DFT results

ωB97X-D3(BJ) gives gaseous FeCp(CO)⁺ (quintet, cation of: carbonyl(cyclopentadienyl)iron) (remark: a ground state's spin is unsure) a min. Fe-C distance (centre to ligand) of 2.131 angstrom, a largest Fe–C separation between centre and ligand of 2.236 angstrom and a C–Fe–Cg angle (Cg = Cp ring centroid) of 176 °.
r2SCAN predicts that tungsten at the coincidence interface joining Ru(0001) to β-Si3N4(0001) (A = 1.58 nm² per solute, coincidence lattice of 25:3 surface meshes, azimuthal rotation 30°, Si3N4 strained by 2.6% and 2.6%) (remark: this method missed its lab check; an idealized interface, with no sites tried inside the Si3N4; may not be fully relaxed; includes a transfer of charge that parted faces wouldn't have) has a Rice-Wang change in work of separation per solute atom, solute on the Si3N4 fracture surface (negative if embrittling) of 3.01 eV and a segregation-induced change in W_sep per unit area (solute staying on the Si3N4 fracture surface) of 0.30 J m⁻².
r2SCAN+rVV10 predicts that monoclinic (P21/c) Hf0.75Zr0.25O2 with La on 6.25% of the cation sites and compensating vacancies on 1.56% of the O sites (stress-free, one quasi-random Hf23Zr7La2O63 cell) has an ECN of O of 3.4 and a mean O bond length of 2.137 angstrom.
PBE0-D3(BJ)//ωB97X-D3(BJ) predicts that the gas-phase dissociative ionization e⁻ + Zr(NMe2)2(OH)2 → Zr(NMe2)(OH)2 + NMe2⁺ + 2 e⁻ (remark: not checked against measurements; a ground state's spin is unsure; the ion is taken intact, though it has a lower isomer) has an Eth (thermochemical, 0 K) of 12.21 eV.
B2GP-PLYP-D3(BJ)//ωB97X-D3(BJ) gives the gas-phase dissociative electron attachment e⁻ + WO(OMe) → W(OMe)⁻ + O (remark: not checked against measurements) an Eth (thermochemical, 0 K) of 7.19 eV.
PBEsol gives the band of the Hf-Cl stretch of Cl bonded to Hf (the higher in wavenumber of 2 such; one mode per cell) at the reacting site after the step HfCl4 → HfCl3* + Cl* on clean Si(100)-p(2×2) with buckled dimers (1.2 nm² supercell) (remark: the product may have lower forms) a mean bond distance of the stretching bonds of 2.293 angstrom.
rev-vdW-DF2//r2SCAN+rVV10 predicts that the reaction Mo(CO)6 → Mo(CO)5* + CO at a full inhibitor layer of butanoic acid (bound by nPrCOOH + OH* → C4H7O2* + H2O; 3.4 per nm²), less one molecule per cell, on amorphous SiO2 with 4.1 OH per nm² (1.45 nm² cell) (remark: not checked against measurements; one patch of a glass that a learned potential made; the slab has a lower form) has a transition-state energy relative to the separated reactants of 0.68 eV, an Ea from the adsorbed state of 1.31 eV, an increase in TS energy caused by the inhibitor, relative to the uninhibited surface, each at its best site of 0.16 eV, a ΔEr for forming the adsorbed products from the non-interacting reactants of 0.12 eV and an E(separated products) − E(separated reactants) of 0.24 eV.
r2SCAN+rVV10 predicts that a shorted capacitor of wurtzite Al0.67Sc0.33N (0001) between Ti-ended TiN(111) electrodes (12 cation planes thick, ordered alloy with zigzag chains of the rarer cation, rock-salt TiN strained to fit the film, abrupt single-domain model) (remark: the same calculation in HSE06 missed its lab check; the electrode is strained by up to 5.6%) has an EC − EF at the interface that the polarisation points away from of 0.68 eV, an n-type Schottky barrier with polarisation pointing towards the interface of 1.76 eV, a depth of the valence-band maximum below the electrode Fermi level (P away from the interface) of 2.68 eV and an EF − EV at the interface that the polarisation points towards of 1.61 eV.
HSE06 gives N_O in a-Ga2O3 (site: O, original bonds: O–Ga 1.83 Å, O–Ga 1.90 Å, O–Ga 1.93 Å) (remark: a learned potential made the glass; not checked against measurements, and a related check on crystals missed; one site in one model) a (+/-) transition level above the valence band of 1.89 eV.
ωB97X-D3(BJ) predicts that gaseous HfH3Cl⁺ (doublet, rearranged, cation of: chlorotrihydridohafnium) has a shortest hafnium–hydrogen distance of 1.800 angstrom and a d(Hf–Cl) of 2.240 angstrom.
r2SCAN ΔSCF on HSE06+D3(BJ) geometries predicts that an O atom (bonded to 3 Hf at 2.00 to 2.30 Å; 3.5 Å from the defect's centre; 6.7 Å into the amorphous HfO2 from the interface) at an O vacancy (charge +2; 6.1 Å into the amorphous HfO2 from the interface) in a stack of 1L MoS2 covered by amorphous HfO2 (remark: atoms' shifts narrowly missed their lab check; one small model of the interface; includes a wider rearrangement of the stack) has an EB(O 1s, with defect) − EB(O 1s, same atom without defect) of 0.88 eV.
r2SCAN gives V_Al at the a-type TED in Al1 N1 (space group P6_3mc, #186) (Burgers vector 1/3⟨11-20⟩, line along [0001], glide plane (1-100), core structure: 4 ring, one defect per 10.0 Å of line) a separation between the most favourable binding site and the centre of the dislocation core in charge state -1 of 1.9 angstrom and a Voronoi excess volume, before segregation, of its most favourable core site at charge -1 of -0.8 %.
HSE06 on r2SCAN geometries gives an O atom (bonded to 2 In and 2 Ga; 3.16 Å from the defect) at an O vacancy holding one H (charge -1; as H on metal; the missing O was bonded to 1 In, 1 Ga and 2 Zn; nearest metals Ga at 1.7 Å, Zn at 2.0 Å, Zn at 2.4 Å, In at 3.1 Å and Ga at 3.2 Å) in InGaZnO4 with an amorphous structure (remark: such values missed their lab check; a learned potential made the glass; it may ionize in a larger cell; metals trap two of the electrons, and in HSE06 such forms are almost never as stable as charge +1) a ¹⁷O quadrupolar coupling constant C_Q of 2.94 MHz.
LAK + Boltzmann transport with a constant mean free path predicts that Ge3 Hf5 (space group P6_3/mcm, #193) (r2SCAN-relaxed structure) (remark: not checked against measurements) has a transverse ordinary magnetoresistance Δρ/ρ0 (three-axis mean, B × mean free path = 100 T·nm) of 2.2 %, a transverse ordinary magnetoresistance Δρ/ρ0 (three-axis mean, B × mean free path = 1000 T·nm) of 43 %, an orbital LMR at B × MFP = 100 T nm (mean of three axes) of 0.93 % and an orbital LMR at B × MFP = 1000 T nm (mean of three axes) of 15 %.
PBE0-D3(BJ)//ωB97X-D3(BJ) predicts that the dissociative attachment process e + SiHFClI → I + SiHFCl⁻ in the gas phase (remark: not checked against measurements) has an Eth (thermochemical, 0 K) of 1.27 eV.
r2SCAN+rVV10//rev-vdW-DF2 gives the dissociation of adsorbed C2H4 into adsorbed CH2CH and H on CH-precovered Ir(111) (7.8 CH per nm²) (1.03 nm² surface supercell) (remark: the same calculation in rev-vdW-DF2 missed its lab check on clean surfaces' barriers) a barrier height from the adsorbed reactant to the transition state of 0.46 eV, an Ea,rev (from separately adsorbed products) of 0.50 eV and a change in apparent activation energy relative to the clean surface, both measured from the gas phase of 0.64 eV.
r2SCAN+rVV10 predicts that single-layer PtS2 on top of polar single-layer α-In2Se3 (2×2 on √3×√3 cells, rotated by 30°, the polar layer strained to fit, as the polar layer's dipole switches from away from PtS2 to toward it) (remark: not checked against measurements) has a ΔE per unit area of 0.61 meV Å⁻², a change in the electrostatic potential jump across the slab (upper minus lower vacuum) of 2.617 V and a shift in mean atomic-site electrostatic potential of PtS2 with respect to that of the polar layer of 1.284 V.
r2SCAN predicts that TiRe (space group Pm-3m) (remark: not checked against measurements) has a ρ₀λ product (constant mean free path approximation) of 6.27 ×10⁻¹⁶ Ω m².
ωB97X-D3(BJ) gives the transition state of the gas-phase addition WO2Cl2 + CH3OH → WO(CH3O)(OH)Cl2 (singlet path) a d(H–O) of the breaking bond of 1.24 angstrom, a bond order (Mayer) of the H–O bond undergoing cleavage of 0.41, a r(W–O) for the bond being formed of 2.09 angstrom, a Mayer bond order between the bond-forming W and O atoms of 0.62, a r(H–O) for the bond being formed of 1.21 angstrom and a Mayer bond order between the bond-forming H and O atoms of 0.48.
ωB97M-V//ωB97X-D3(BJ) predicts that gaseous SiPhF (name: fluoro(phenyl)silicon) (remark: not checked against measurements) has an AEA of 0.73 eV.
scalar-relativistic r2SCAN gives the Li–As pair (neutral atoms, isolated) (lowest of the calculated electronic states) an E(HOMO) at a distance of 0.8 Å of -6.64 eV, an E(HOMO) at a distance of 0.9 Å of -6.40 eV, an E(HOMO) at a distance of 1 Å of -6.16 eV, an E(HOMO) at a distance of 1.1 Å of -5.92 eV, an E(HOMO) at a distance of 1.2 Å of -5.69 eV and an E(HOMO) at a distance of 1.3 Å of -5.49 eV.
rev-vdW-DF2 predicts that Ti-covered Al3Ti(110) surface with Al termination (atomic Ti adlayer) (1.4 nm² surface supercell) (remark: lies above a mixture of thinner and denser layers in rev-vdW-DF2; the program warned about an electronic state) has a work function Φ at 2.9 nm⁻² of 4.01 eV, a mean Bader partial charge summed over each adsorbate, at 2.9 adsorbates per square nanometer of 0.40 e, a work function Φ at 4.3 nm⁻² of 3.82 eV, a mean Bader partial charge summed over each adsorbate, at 4.3 adsorbates per square nanometer of 0.42 e, a work function Φ at 11.4 nm⁻² of 3.98 eV and a work function Φ at 12.9 nm⁻² of 3.92 eV.
r2SCAN gives an O atom (bonded to 2 In and 1 Ga; 3.37 Å from the defect) at an O vacancy holding one H (charge +1; as H on metal; the missing O was bonded to 2 Ga and 1 Zn; nearest metals Ga at 1.8 Å, Zn at 1.9 Å, Ga at 2.6 Å, Ga at 2.7 Å and Ga at 3.7 Å) in amorphous In-Ga-Zn-O (In:Ga:Zn = 2:1:1) (remark: such values missed their lab check; a learned potential made the glass; the sign means little, as η is near 1) a ¹⁷O quadrupolar coupling constant C_Q of 4.35 MHz and a quadrupolar asymmetry of 1.
r2SCAN on r2SCAN+rVV10 geometries gives a Ge atom (in GeH3; bonded to 3 H, and to 3 Cu of the surface) of reacted GeH4 (split into GeH3 (on Cu) and H (on Cu)) on bare Cu(111) slab (θ = 1.14 nm⁻²) (remark: other products may be lower) a ground-state Bader charge of Ge of 0.78 e, a Bader charge of Ge with the core hole (hole charge included) of 0.68 e and an extra electrons in the adsorbate's Bader volumes with the core hole relative to the ground state (overestimate of charge transfer) of 0.80.